Simulation summary

## reaction Ru(dmbd)(CO)3* → Ru(CH3C(CH)C(CH2)CH3)(CO)3* + H* on Ru(0001) precovered with 7.5 NH per nm², 1.59 nm² cell, dmbd: 2,3-dimethylbutadiene
harmonic transition-state theory on RPBE//rev-vdW-DF2 results
remark: may be too fast, as any rise to the separated fragments isn't counted; the reactant is unbound in this method, so this means little
200 °C forward rate constant, log10(k/s⁻¹): 6.4
300 °C forward rate constant, log10(k/s⁻¹): 7.7
400 °C forward rate constant, log10(k/s⁻¹): 8.7